Simulation summary

r2SCAN gives the Cr₂MgSe₄(310) surface (No. 227) (remark: may be polar) a surface energy σ of 0.74 J/m2.
r2SCAN+rVV10 predicts that chalcopyrite ZnGeAs2 (I-42d) has a bulk modulus B0 of 73 GPa.
LDA gives Bi₂RhCa (No. 129) a modulus of rigidity of 27 GPa and a Young's modulus E of 70 GPa.
PBEsol predicts that the Al₅Se₈(311) surface (No. 216) has a surface energy σ of 0.26 J/m2.
r2SCAN gives TaHf₂B₆ (No. 191) an average volume per atom of 9.6 Å³ per atom.
r2SCAN predicts that the VTi₄Ge₃(101̄2) surface (No. 162) has a surface energy σ of 1.92 J/m2.
an optimally tuned hybrid with spin-orbit coupling gives beta-Tl₂TeO₃ a calculated E_gap of 3.32 eV.
r2SCAN gives Sc₂YTe (No. 63) a modulus of rigidity of 41 GPa and a Young's modulus E of 103 GPa.
r2SCAN predicts that the (101) surface of Rb4AuO4 (I4/m) has an E_vac − E_VBM of 2.37 eV.
r2SCAN predicts that a dilute Ga solute in Co (P4132) has an enthalpy of solution of Ga substituting for Co of -0.18 eV, a ΔH_sol(Ga on Co site) at saturation of 0.20 eV and a ΔV per Ga-for-Co substitution of 3.5 Å3.
r2SCAN+U gives the O3-CrLiO₂(101̄4) surface (on: anion) a H adsorption energy at an anion site of 0.41 eV.
r2SCAN predicts that VMg₂BiO₆ (No. 63) has an electronic contribution to the dielectric constant from r2SCAN of 3.73.
r2SCAN predicts that the In₂Ni₃Se₂ shandite(0001) surface (spin-unpolarized) has a work function φ of 4.67 eV.
r2SCAN predicts that Mo₁₁Ta₅ (No. 123) has a bulk modulus B0 of 255 GPa.
r2SCAN, averaged at 300 K, over all directions gives InGaAl2O6 (C2/c) a ⟨mh*⟩ of 2.35 m₀.
r2SCAN+rVV10 predicts that CrSe₂ (No. 164) has a volumetric mass density of 5.74 g cm⁻³, a signed distance to the hull of all other phases (positive above) of 43 meV per atom, an E_coh of 3.70 eV per atom and a total DOS at the Fermi energy of 0.49 per eV per atom.
r2SCAN gives the ordered LiBr₀.₅Cl₀.₅(210) surface (No. 123) a surface energy σ of 0.21 J/m2.
r2SCAN predicts that the Be₂AgTi₂(211) surface (No. 127) has a surface energy σ of 2.27 J/m2.
r2SCAN+rVV10 predicts that ordered Mg₀.₅Hg₀.₅Se (No. 115) has a volumetric mass density of 5.80 g cm⁻³, a signed distance to the hull of all other phases (positive above) of 34 meV per atom and an E_coh of 2.81 eV per atom.
GW (G0W0@r2SCAN) predicts that ZnBa₂As₂ (No. 72) (start: r²SCAN) has a calculated E_gap of 1.37 eV.
r2SCAN gives the Rh₂HfGd(211) surface (No. 225) a work function φ of 3.38 eV.
HSE06 gives ordered MgTe₀.₅Se₀.₅ (No. 122) a calculated minimum direct energy gap of 3.27 eV and a calculated band gap with SOC of 3.08 eV.
r2SCAN gives AgSm₃N (No. 221) a ΔHf of -0.74 eV per atom.
RPBE gives the Rh₆YAs₄(202̄1) surface (No. 187) (remark: on the RhAs side of (20−21), next to Rh) a RPBE energy of H₂ fragments coadsorbed on neighboring sites of -1.48 eV.